Computed values

According to DFT-r2SCAN, a freestanding NW (wire axis ∥ [100], D = 2.04 nm) of Ir [Fm-3m] (88 atoms per repeat, 300 K, current along the wire) (remark: not checked against measurements) has a ballistic conductance (Fermi level shifted by -0.2 eV) of 35.1 G₀, a ballistic conductance (Fermi level shifted by -0.1 eV) of 34.7 G₀, a ballistic conductance (Fermi level shifted by +0.1 eV) of 31.1 G₀ and a ballistic conductance (Fermi level shifted by +0.2 eV) of 37.7 G₀.
According to harmonic transition-state theory on optB88-vdW//rev-vdW-DF2, SiH2I2* dissociation into SiHI2* and H* on the Si-terminated (112) surface of tetragonal WSi2 with 14.5 preadsorbed F atoms per nm² (1.24 nm² cell) (remark: the same calculation in rev-vdW-DF2 missed its lab check on clean surfaces' barriers; the layer has a lower arrangement that the search missed; the surface itself rearranges; counts from the reactant's rearranged layer; may include a further rebuilding of the surface; only an estimate, as no saddle converged) has a log10 of the reaction probability per collision from the gas (300 °C, if the layer doesn't block it) of -12.1.
According to DD-RSH-CAM, a Ni-on-Si substitution in zircon-type ZrSiO4 has a distance from the Ni atom to its nearest neighbour, O (charge +1) of 1.72 Å, a displacement of the Ni atom from the lattice site (charge +1) of 0.26 Å, a distance from the Ni atom to its nearest neighbour, O (charge 0) of 1.75 Å, a displacement of the Ni atom from the lattice site (charge 0) of 0.19 Å, a distance from the Ni atom to its nearest neighbour, O (charge -1) of 1.79 Å and a displacement of the Ni atom from the lattice site (charge -1) of 0.00 Å.
According to DFT-HSE06, a Si-vacancy complex in α-Ge (net spin 0 μB at charge 0 and 1 μB at charge -1, in a metastable form at charge -1) (remark: the spin is unsure; the pair isn't bound at some charges; depends on the cell's size) has a transition level above valence band (0/-1) of 0.22 eV and a transition level below conduction band (0/-1) of 0.57 eV.
According to DFT-HSE06, interstitial H near the interface of amorphous HfO2 on amorphous In2O3 (0.9 Å into the amorphous In2O3 from interface 1, bonded to 1 O at charge +1, bonded to 2 In at charge -1) (remark: one site in one model) has a net spin moment (charge state +1) of 0.00 μB, a length of the H atom's shortest bond, to O (charge state +1) of 0.970 Å and an intrinsic atomic orbital (IAO) charge of the H atom (charge state +1) of 0.39 e.
At the r2SCAN on HSE06 geometries level, a Hg-on-Al substitution in wurtzite AlN (charge +1, spin 1, about Cs symmetry, nucleus: N with 3 Al at 1.85 to 1.90 Å and 1 Hg at 2.11 Å, 3.52 Å from the atom with the most spin, mean of 2 alike) shows a quadrupole coupling eQVzz/h of ¹⁴N of 2.90 MHz and a net spin on the atom (in its Voronoi cell) of 0.171 electrons.
At the DFT-r2SCAN level, a nitrogen dangling bond with two Si neighbours and one Ga neighbour plus an added F atom, near the interface of Si3N4 grown on the polar faces of GaN (1.4 Å into the amorphous Si3N4 from interface 1, the Ga face, (0001), of GaN against Si3N4) (remark: one site in one model; shallow levels aren't counted; a lower structure may be missing) shows a stable charge across the gap of GaN of 0.00 e.
According to harmonic transition-state theory on r2SCAN+rVV10//rev-vdW-DF2, AlHCl2* → AlCl2* + H* on Co(0001) (remark: the same calculation in rev-vdW-DF2 missed its lab check on barriers; a bond is so stretched that an adsorbate may be little more than its pieces; no saddle, as the path falls straight to the products) has a log10 of the forward rate constant in s⁻¹ (200 °C) of 12.4, a log10 of the forward rate constant in s⁻¹ (300 °C) of 12.3 and a log10 of the forward rate constant in s⁻¹ (400 °C) of 12.2.